At the LDA level, Li3PTe4 (Pmn21) (remark: doubtful: it includes the strain energy of another functional's geometry) shows a formation energy of -0.44 eV/atom.
At the r²SCAN+D3(BJ) level, an ultrathin sheet of monoclinic Ga6Te2Se3S (No. 8) (1 monolayer) shows a mean distance to the nearest neighbour of 2.449 Å, a height between the outermost atoms of 5.419 Å, a lattice constant a of 3.851 Å and a lattice constant b of 22.18 Å.
According to PBEsol+D3(BJ), a Ca-for-Na substitution in trigonal NaCsPH (No. 156) (1/9 substitution) has a net spin moment of the cell of 0.926 μB and a largest spin moment on one atom of 0.265 μB.
At the r2SCAN level, a neutral vacancy on the Al sublattice (13-fold site) in trigonal Al6Zn2Rh (No. 157) (27-atom supercell) shows a density of states within about 0.4 eV of the Fermi level of 0.334 states/eV per atom.